First-principles data

r²SCAN+rVV10 predicts that a sliding parallel H-MoTe2 bilayer (initial stacking AbA BcB, final stacking AbA CaC) (at -4% biaxial strain, sites lettered from the bottom, anions in capitals) (remark: this method missed its lab check) has a width of a shear stacking boundary according to the Frenkel-Kontorova model of 4.47 nm.
optB86b-vdW predicts that a stack of two antiparallel PtSe2 monolayers slipping from the AbC AcB to the AbC BaC stacking sequence (at -2% biaxial strain, sites lettered from the bottom, anions in capitals) (remark: the same calculation in r2SCAN+rVV10 missed its lab check; sensitive to the choice of valence shells) has a width of a shear stacking boundary according to the Frenkel-Kontorova model of 2.74 nm.
r²SCAN+rVV10 predicts that a stack of two antiparallel ZrSe2 monolayers slipping from the AbC AcB to the AbC BaC stacking sequence (under a vertical pressure of 2 GPa, sites lettered from the bottom, anions in capitals) (remark: this method missed its lab check) has a width of a shear stacking boundary according to the Frenkel-Kontorova model of 3.29 nm.
r²SCAN+rVV10 predicts that a stack of two antiparallel HfS2 monolayers slipping from the AbC AcB to the AbC BaC stacking sequence (under a vertical pressure of 2 GPa, sites lettered from the bottom, anions in capitals) (remark: this method missed its lab check) has a width of a shear stacking boundary according to the Frenkel-Kontorova model of 3.57 nm.
LDA gives a 0°-aligned MoSe2 bilayer undergoing interlayer slip from AbA-BcB to AbA-CaC stacking (at -4% biaxial strain, sites lettered from the bottom, anions in capitals) (remark: the same calculation in r2SCAN+rVV10 missed its lab check) a width of a shear stacking boundary according to the Frenkel-Kontorova model of 4.28 nm.
optB86b-vdW predicts that a parallel-aligned BN homobilayer undergoing in-plane interlayer translation from Ab Bc to Ab Ca registry (at -1% biaxial strain, sites lettered from the bottom, anions in capitals) (remark: the same calculation in r2SCAN+rVV10 missed its lab check; sensitive to the choice of valence shells) has a width of a shear stacking boundary according to the Frenkel-Kontorova model of 6.87 nm.
LDA predicts that a stack of two antiparallel SnS2 monolayers slipping from the AbC AcB to the AbC BaC stacking sequence (at +4% biaxial strain, sites lettered from the bottom, anions in capitals) (remark: the same calculation in r2SCAN+rVV10 missed its lab check) has a width of a shear stacking boundary according to the Frenkel-Kontorova model of 2.52 nm.
optB86b-vdW predicts that a 0°-aligned MoS2 bilayer undergoing interlayer slip from AbA-BcB to AbA-CaC stacking (at -2% biaxial strain, sites lettered from the bottom, anions in capitals) (remark: the same calculation in r2SCAN+rVV10 missed its lab check; sensitive to the choice of valence shells) has a width of a shear stacking boundary according to the Frenkel-Kontorova model of 4.28 nm.